Computed values

interstitial B at the Σ3 (111)[1-10] symmetric tilt grain boundary in CsCl-type RuAl, 1.62 solute atoms per nm² by r²SCAN (remark: not checked against measurements) -> E_seg at the most stable site vs. the same site type in bulk RuAl (negative if bound) -0.14 eV